Computed values

Within r²SCAN+rVV10, tetragonal zinc iron antimonide (ZnFeSb) (space group P4/nmm) (at the lattice parameters of CuFeSb) is found to have a density of states N(E) averaged over approximately EF ± 0.2 eV of 0.378 states/eV per atom, a near-EF spin polarization of -20.51 % and a maximum local spin moment of 2.760 μ_B.

hexagonal Li5Pd intermetallic (space group P-62m) (at the lattice parameters of Mg5Pd) was studied in HSE06, where its density of states N(E) averaged over approximately EF ± 0.2 eV equals 0.321 states/eV per atom.

Within HSE12s, Ni2CuIn (space group P4/mmm) is found to have a density of states N(E) averaged over approximately EF ± 0.2 eV of 0.222 states/eV per atom, a modulus of rigidity (Hill average) of 58.00 GPa, an E_Hill of 153.0 GPa, an elastic stiffness constant C11 of 201.4 GPa, an elastic stiffness constant C12 of 87.44 GPa and an elastic stiffness constant C13 of 129.7 GPa.

cubic YAgZn2 intermetallic (space group Fm-3m) was studied in r²SCAN+SOC, where its density of states N(E) averaged over approximately EF ± 0.2 eV equals 0.344 states/eV per atom and its avg. Fermi velocity vF equals 6.625 10⁵ m/s.

tetragonal barium magnesium tin silicide (BaMg4Sn2Si) (space group P4/mmm) (at the lattice parameters of BaMg4Ge2Si) was studied in LDA, where its density of states N(E) averaged over approximately EF ± 0.2 eV equals 0.257 states/eV per atom.

Within HISS, trigonal Nb2W3Mo4 intermetallic (space group P-3m1) ((0001)-plane biaxial strain: +0.5%) is found to have a density of states N(E) averaged over approximately EF ± 0.2 eV of 0.272 states/eV per atom, an elastic strain energy of 1.077 meV/atom and an average in-plane stress (σxx + σyy)/2 (tensile > 0) of 2.214 GPa.

trigonal S3Sn2Te (space group P3m1) was studied in rev-vdW-DF2, where its density of states N(E) averaged over approximately EF ± 0.2 eV equals 0.275 states/eV per atom.

tetragonal Mg2Sc2Pd intermetallic (space group I4/mmm) was studied in WC, where its density of states N(E) averaged over approximately EF ± 0.2 eV equals 0.705 states/eV per atom.

Within LAK, cubic ZrMoW4 intermetallic (space group F-43m) is found to have a density of states N(E) averaged over approximately EF ± 0.2 eV of 0.880 states/eV per atom.

tetragonal W5Mo4 intermetallic (space group I4/mmm) ((100)-plane biaxial strain: -2%) was studied in HISS, where its density of states N(E) averaged over approximately EF ± 0.2 eV equals 0.319 states/eV per atom, its elastic strain energy equals 27.72 meV/atom and its average in-plane stress (σxx + σyy)/2 (tensile > 0) equals -14.37 GPa.

Within optB88-vdW, MoO2I2 (space group C2/c) is found to have a density of states N(E) averaged over approximately EF ± 0.2 eV of 0.196 states/eV per atom.

Within HSE06, tetragonal MoAl4 intermetallic (space group I4/m) is found to have a density of states N(E) averaged over approximately EF ± 0.2 eV of 0.386 states/eV per atom.

orthorhombic VMnIrNi intermetallic (space group Pmmm) was studied in r2SCAN (remark: doubtful), where its density of states N(E) averaged over approximately EF ± 0.2 eV equals 0.778 states/eV per atom, its avg. Fermi velocity vF equals 3.237 10⁵ m/s, its near-EF spin polarization equals -39.97 % and its maximum local spin moment equals 3.414 μ_B.

tetragonal Al5Y intermetallic (space group P4/mmm) was studied in BEEF-vdW (remark: doubtful), where its density of states N(E) averaged over approximately EF ± 0.2 eV equals 0.472 states/eV per atom.

orthorhombic ZrTa5 intermetallic (space group Cmmm) was studied in r2SCAN, where its density of states N(E) averaged over approximately EF ± 0.2 eV equals 1.435 states/eV per atom, its orientationally averaged unscreened plasma frequency equals 6.112 eV and its direction-averaged ρλ equals 6.030 10⁻¹⁶ Ω m².

Within optB88-vdW, orthorhombic rhodium boride (Rh2B) (space group Pnnm) is found to have a density of states N(E) averaged over approximately EF ± 0.2 eV of 0.956 states/eV per atom.

La2RuPd (space group Amm2) was studied in HSE06, where its density of states N(E) averaged over approximately EF ± 0.2 eV equals 0.383 states/eV per atom and its avg. Fermi velocity vF equals 4.479 10⁵ m/s.

Within PBEsol, Al3N2Sb (space group P3m1) is found to have a density of states N(E) averaged over approximately EF ± 0.2 eV of 0.204 states/eV per atom.

trigonal Mg6IrCu2 intermetallic (space group P-3m1) was studied in AM05, where its density of states N(E) averaged over approximately EF ± 0.2 eV equals 0.376 states/eV per atom.

Within LDA+SOC, cubic MgTiRuIr intermetallic (space group F-43m) ((111)-plane biaxial strain: -1%) is found to have a density of states N(E) averaged over approximately EF ± 0.2 eV of 0.719 states/eV per atom and an avg. Fermi velocity vF of 4.128 10⁵ m/s.

tetragonal strontium rhodium silicide (SrRhSi) (space group P4/nmm) was studied in r2SCAN, where its density of states N(E) averaged over approximately EF ± 0.2 eV equals 0.474 states/eV per atom, its modulus of rigidity (Hill average) equals 32.05 GPa, its E_Hill equals 76.17 GPa, its elastic stiffness constant C11 equals 136.8 GPa, its elastic stiffness constant C12 equals 47.34 GPa and its elastic stiffness constant C13 equals 17.65 GPa.

Within SOGGA, orthorhombic Ca2Sn3 intermetallic (space group Immm) is found to have a density of states N(E) averaged over approximately EF ± 0.2 eV of 0.536 states/eV per atom.

Within r²SCAN+SOC, YHfZn4 (space group P4/mmm) (on the lattice of YHfCu4) is found to have a density of states N(E) averaged over approximately EF ± 0.2 eV of 0.737 states/eV per atom.

tetragonal TiPt3 intermetallic (space group I4/mmm) was studied in r²SCAN+rVV10, where its density of states N(E) averaged over approximately EF ± 0.2 eV equals 0.534 states/eV per atom and its avg. Fermi velocity vF equals 3.802 10⁵ m/s.

Within MS0, orthorhombic CdSSnTe (space group Pmm2) (at the lattice parameters of CdHgSTe) is found to have a density of states N(E) averaged over approximately EF ± 0.2 eV of 0.111 states/eV per atom.

CoPtSe4 (space group P2/m) was studied in r²SCAN+rVV10, where its density of states N(E) averaged over approximately EF ± 0.2 eV equals 0.287 states/eV per atom.

BaAu2BAs (space group I4mm) was studied in HSEsol, where its density of states N(E) averaged over approximately EF ± 0.2 eV equals 0.264 states/eV per atom.

Within r²SCAN+SOC, tetragonal palladium copper bismuth oxide (PdCuBiO) (space group P4/nmm) is found to have a density of states N(E) averaged over approximately EF ± 0.2 eV of 0.630 states/eV per atom.

Within LDA, rhombohedral cadmium zinc selenide (Cd4ZnSe5) (space group R-3m) is found to have a density of states N(E) averaged over approximately EF ± 0.2 eV of 0.350 states/eV per atom.

Within LDA, tetragonal RhNiZn2 intermetallic (space group P4/mmm) is found to have a density of states N(E) averaged over approximately EF ± 0.2 eV of 0.317 states/eV per atom and an avg. Fermi velocity vF of 5.622 10⁵ m/s.

Within LDA, AgAlTe2 (space group Pmn21) (+0.8% biaxial strain in the (100) plane) is found to have a density of states N(E) averaged over approximately EF ± 0.2 eV of 0.030 states/eV per atom, an elastic strain energy of 0.855 meV/atom and an average in-plane stress (σxx + σyy)/2 (tensile > 0) of 0.597 GPa.

Within LDA, tetragonal CaFe2Al3 intermetallic (space group P4/mmm) (at the lattice parameters of CaRu2Al3) is found to have a density of states N(E) averaged over approximately EF ± 0.2 eV of 1.016 states/eV per atom, a near-EF spin polarization of -51.20 % and a maximum local spin moment of 0.487 μ_B.